Simulation summary

Nb4As3N (C2)
functional: GGA-PBE
calculated bandgap: 0.00 eV

Ti2PbBaO6 (Pmm2)
functional: HSE
calculated bandgap: 3.55 eV

sphalerite ZnSe (110) surface, film thickness 12.0 Å
functional: GGA-PBEsol
calculated bandgap: 1.71 eV
lab value: bulk ZnSe (F-43m): band gap = 2.7 eV (bulk)

GaTlSeTe (P63mc)
functional: PBE+D3(BJ)
calculated bandgap: 0.00 eV

ZrHfO4 (010) surface (P21/m), film thickness 3.6 Å
functional: HSE06@PBE
calculated bandgap: 5.55 eV

tetragonal SiS2 (I-42d), (110) surface, 10.0 Å film
functional: HSE06@PBE
calculated bandgap: 3.58 eV

Ga3AsSb2 (010) surface (Imm2), film thickness 19.0 Å
functional: r2SCAN+D4
calculated bandgap: 0.57 eV

B4N2PAs (P3m1)
functional: r²SCAN
calculated bandgap: 0.00 eV

Zn2STe (R3m), (11-20) surface, 6.1 Å film
functional: HSE06@PBE
calculated bandgap: 2.58 eV
lab value: bulk ZnS0.5Te0.5 (alloy): band gap = 2.36 eV

Ti3Ni3Cd2Si (Amm2)
functional: r²SCAN
calculated bandgap: 0.00 eV

Ca2LiNaH2Si2O8 (P1)
functional: HSE06@PBE
calculated bandgap: 6.56 eV

pyrochlore La2Hf2O7 (Fd-3m)
functional: HSE
calculated bandgap: 6.04 eV
lab value: La2Hf2O7 (Fd-3m): band gap = 5.6 eV (film, photoconductivity)